First-principles data

Compound & Space group & Method & Remark & ε$_{∞}$ (isotropic average) & Isotropically averaged refractive index n(λ → ∞) \\
\hline
Au$_{2}$CaGeSe$_{2}$Te$_{2}$ & C2 & PBEsol & doubtful & 11.52 & 3.394 \\